Calculated properties

Compound  Space group  Case  Method  Average DOS within approximately ±0.2 eV of the Fermi level [states/eV per atom]
Ni3InSi2  P6/mmm  -  DFT-LDA  0.294
CaLaRu2Sn2  P4mm  -  optB88-vdW  0.643
WIrCu  P4/nmm  -  DFT-LDA  0.655
Zr5Zn  P-62m  shear strain of +1.5% between the [1-100] and [11-20] directions  DFT-LDA  1.018